DFT results

- ordered InSe0.5S0.5 [P-6m2]: PBE+D4 enthalpy of formation -0.5 eV per atom
- K3RbSeTe4 [Imm2]: DFT-LDA (remark: doubtful: it includes the strain energy of another functional's geometry) enthalpy of formation -0.5 eV per atom
- tantalum molybdenum nitride (TaMoN2) [P-3m1]: WC (remark: doubtful: it includes the strain energy of another functional's geometry) enthalpy of formation -1.1 eV per atom
- ordered InP0.5Sb0.5 [R3m]: r²SCAN (remark: doubtful: it includes the strain energy of another functional's geometry) enthalpy of formation -0.3 eV per atom
- NiAs-type cobalt arsenide: MACE-MPA-0 (machine-learned potential) enthalpy of formation -0.3 eV per atom [observed: CoAs (Pnma): formation enthalpy = -40.6 kJ/mol (298.15 K)]
- stannite-type Cu2CdSiTe4: RPBE (remark: doubtful: it includes the strain energy of another functional's geometry) enthalpy of formation -0.1 eV per atom
- ordered In0.25Ga0.75Se [P3m1]: PBE+D3(BJ) enthalpy of formation -0.5 eV per atom
- In3P2As [P3m1]: DFT-LDA enthalpy of formation -0.2 eV per atom
- K2As2SnS6 [P-3]: GGA-PBE enthalpy of formation -0.6 eV per atom
- ordered AlP0.5As0.25Sb0.25 [P-42m]: DFT-LDA enthalpy of formation -0.4 eV per atom
- tungsten molybdenum nitride (W2MoN3) [Imm2], Imm2-ordered, unlike-pair fraction 50%: GGA-PBEsol enthalpy of formation -0.4 eV per atom
- HfPtSe2Te2, 2D form: GGA-PBEsol enthalpy of formation -0.7 eV per atom
- strontium hafnium niobium oxide (Sr2HfNbO6) [P4/mmm]: GGA-PBEsol enthalpy of formation -3.2 eV per atom
- rock-salt indium monotelluride: PBE+D3(BJ) enthalpy of formation -0.3 eV per atom [observed: InTe (I4/mcm): formation enthalpy = -17.2 kcal/mol (298 K)]
- ordered WSe1.5Te0.5 [P3m1]: PBE+D3(BJ) enthalpy of formation -0.4 eV per atom
- gallium aluminum phosphide (Ga2AlP3) [Cc]: PET-OMat-S (machine-learned potential) enthalpy of formation -0.5 eV per atom